Computed values

| Crystal | Space group | Functional | Energy spacing of the two uppermost valence bands [eV] |
|---|---|---|---|
| K2BaSnTe4 | I-42m | r2SCAN+rVV10 | 0.17 |
| PtRb2SSe | Imm2, No. 44 | r2SCAN+rVV10 | 0.76 |
| AsCsF6K2 | P21/c, No. 14 | r2SCAN | 0.00 |
| C13H3BBr6F2N2S | P-1, No. 2 | r2SCAN+rVV10 | 0.11 |
| AsBrMgSr | R-3m, No. 166 | r2SCAN+rVV10 | 0.00 |
| AcO6PbTa | P-31c, No. 163 | r2SCAN | 0.00 |
| Na4S5Si2 | P-1, No. 2 | r2SCAN | 0.23 |
| C16H18ClN3O | P-1, No. 2 | r2SCAN+rVV10 | 0.01 |
| AuBiCl6 | P-1, No. 2 | r2SCAN+rVV10 | 0.00 |
| AgAuBr6Rb2 | I4/mmm, No. 139 | r2SCAN+rVV10 | 0.86 |
| Dy2N4SmY | P2/m, No. 10 | r2SCAN | 0.00 |
| molybdenum oxytetrachloride (MoOCl4) | P-1, No. 2 | r2SCAN+rVV10 | 0.00 |
| AgBiCl2S | Cmcm, No. 63 | r2SCAN | 0.39 |
| LiTl4I5 | R-3m | r2SCAN+rVV10 | 0.42 |
| C16H10N4O4 | P-1, No. 2 | r2SCAN+rVV10 | 0.02 |
| CsF6TiTl | P312, No. 149 | r2SCAN | 1.28 |
| Br6SnTl2 | I4/m, No. 87 | r2SCAN+rVV10 | 0.23 |
| Li2DySbS4 | P2/m | r2SCAN | 1.52 |
| Br3CuKLi | C2/m, No. 12 | r2SCAN+rVV10 | 0.04 |
| BaMgO2 | Cmcm, No. 63 | r2SCAN | 0.15 |
| Bi2MoO6 | P42/mnm, No. 136 | r2SCAN | 0.20 |
| B7FO13Zn3 | R3c, No. 161 | r2SCAN | 0.00 |
| Cs2Cd3Cl8 | C2/m | r2SCAN+rVV10 | 0.09 |
| cesium guanidinate (CH4CsN3) | Pnma, No. 62 | r2SCAN+rVV10 | 0.04 |
| AlBiCu2Se4 | I-42m, No. 121 | r2SCAN+rVV10 | 0.52 |
| molybdenum disulphide (MoS2) | P-6m2, No. 187 | r2SCAN+rVV10 | 1.85 |
| NaO6Rb7Zn2 | P-1, No. 2 | r2SCAN | 0.00 |
| K3NbO3S | P21/m, No. 11 | r2SCAN | 0.00 |
| Ag2CuO4P | P1, No. 1 | r2SCAN | 0.51 |
| H7K3Ru | Fmm2, No. 42 | r2SCAN | 0.00 |
| HgZn3Se4 | Pmn21 | r2SCAN+rVV10 | 0.00 |
| Na2Ca3Ta2O9 | R32 | r2SCAN | 0.03 |